bismuth-doped ZrO2 in the polar Pca2_1 phase, Bi on 12.5% of cation sites with compensating V_O on 3.12% of O sites, zero external stress, random alloy modelled by one Zr28Bi4O62 SQS
functional: r2SCAN+rVV10
mean Bader charge of Bi: 1.97 e
mean Bader charge of Zr: 2.68 e
mean Bader charge of O: -1.34 e

bismuth-doped Hf0.5Zr0.5O2 in the polar Pca2_1 phase, Bi on 12.5% of cation sites with compensating V_O on 3.12% of O sites, zero external stress, random alloy modelled by one Hf14Zr14Bi4O62 SQS
functional: r2SCAN+rVV10
mean Bader charge of Bi: 1.97 e
mean Bader charge of Hf: 2.73 e
mean Bader charge of Zr: 2.68 e
mean Bader charge of O: -1.35 e